DFT results

* tetragonal BaTiO3 (P4mm): r²SCAN+rVV10 formation energy per atom -3.49 eV atom⁻¹; vs experiment: formation enthalpy -1659.8 kJ/mol (298 K)
* barite (barium sulfate): r²SCAN0 formation energy per atom -2.51 eV atom⁻¹; vs experiment: formation enthalpy -1465 kJ/mol, or -2.531 eV/atom (298.15 K)
* AgInTe2 (I-42d): optB86b-vdW formation energy per atom -0.20 eV atom⁻¹; vs experiment: formation enthalpy -123 kJ/mol
* Ni5 Pr1 (No. 191): rev-vdW-DF2 formation energy per atom -0.28 eV atom⁻¹; vs experiment: formation enthalpy -160.6 kJ/mol, or -0.2774 eV/atom (CaCu5 type)
* Br2 Hg3 Se2 (No. 12): revPBE+D3 formation energy per atom -0.33 eV atom⁻¹
* potassium sulphate (No. 62): BEEF-vdW formation energy per atom -1.90 eV atom⁻¹; vs experiment: formation enthalpy -1437.8 kJ/mol, or -2.1288 eV/atom (arcanite, 298 K)
* β-GaS (P63/mmc): r2SCAN formation energy per atom -0.78 eV atom⁻¹; vs experiment: formation enthalpy -194.1 kJ/mol (298 K)
* Pb2V2O5(SeO3)2 (P-1): r²SCAN0 formation energy per atom -1.67 eV atom⁻¹